Fm-3m Mg2Ge(110) on F-43m ZnTe(110) | r2SCAN+rVV10 with HSE06 band edges | valence band discontinuity ΔE_v (positive if higher in Mg2Ge): 1.02 eV | conduction band discontinuity ΔE_c (positive if higher in Mg2Ge): -0.594 eV
film of cubic YPt3(100) on rhombohedral InSe(0001) | r2SCAN+rVV10 | closest atomic contact across the interface: 2.43 Å | interface dipole: -0.992 eV
cubic Ta6Co16Si7 in Fm-3m | r²SCAN | B_0: 244 GPa
Fm-3m Au(110) on P63mc CdS(10-10) | r2SCAN+rVV10 (remark: this method failed a lab check: work of separation) | W_sep: 1.08 J m-2